crystal	case	functional	remark	isotropic hyperfine interaction with the ²⁹Si nucleus [MHz]	²⁹Si dipolar hyperfine coupling T (A∥ = a_iso + 2T) [MHz]
silicon (Si)	substitutional Cu (CuSi), charge 0, spin 1/2, about Cs symmetry, nucleus: Si with 3 Si at 2.32 to 2.39 Å and 1 Cu at 2.33 Å, 3.67 Å from the atom with the most spin	DD-PBE0 on HSE06 geometries	not the lowest state that a search found; not HSE06's ground state; may be spin-contaminated; sensitive to the k-mesh; rough, as it's sensitive to the k-mesh; the isotropic part lacks core polarization	43.5	8.52